According to revPBE+D3, monoclinic Ti4Sm2BaO12 in Pm has a ΔE_f of -3.2 eV/atom.